Simulation summary

We ran B1WC on Na3TaF8 [C2/c, no. 15] ((100) in-plane biaxial strain of +1%) and found that its calculated smallest direct gap is 6.826 eV.

We ran LC-ωPBE on KHF2 [R-3m] and found that its calculated smallest direct gap is 14.22 eV.

When AuAlSe2 [I-42d, no. 122] is calculated with M05, the calculated smallest direct gap is 2.398 eV.

When HgMg3S2Te2 [R3m, no. 160] is calculated with r2SCANh, the calculated smallest direct gap is 1.176 eV.

We ran GGA-PBEsol on Li7BiO6 [R3] and found that its calculated smallest direct gap is 2.186 eV.

When Li6TaBiO8 [Fmm2, no. 42] (uniaxial [010] strain of -3%) is calculated with GW (G0W0@PBEsol), the calculated smallest direct gap is 4.327 eV.

We ran HSE on Cs2LiCoC6N6 [Fm-3m, no. 225] and found that its calculated smallest direct gap is 6.793 eV and its direction-averaged hole mass mh (harmonic mean) is 3.710 m0.

When Ga2Al2NAs3 [Cm, no. 8] is calculated with r²SCAN (remark: doubtful: the gap is so narrow that the bands may be crossed or inverted), the calculated smallest direct gap is 0.035 eV.

We ran HSE on Be2Zn3S3Te2 [R3m, no. 160] and found that its calculated smallest direct gap is 1.498 eV and its direction-averaged hole mass mh (harmonic mean) is 0.310 m0.

When Zn3STe2 [P3m1] is calculated with HSE, the calculated smallest direct gap is 1.214 eV.

When C9H6FNO3Se [P-1, no. 2] (constrained to the C9H6FNO3S lattice) is calculated with r2SCAN+D3(BJ)-ATM, the calculated smallest direct gap is 3.181 eV.

We ran HSE06+D3 on C18H4Cl4N4S4 [P-1, no. 2] and found that its calculated smallest direct gap is 2.114 eV.